Within DFT-r2SCAN, V3Fe2 in P4/mmm (remark: doubtful) is found to have a N(E) within ~0.2 eV of EF of 0.856 states/eV per atom, a spin polarization ratio near the Fermi energy of 33.57 % and a maximum site-projected spin moment of 1.900 μB.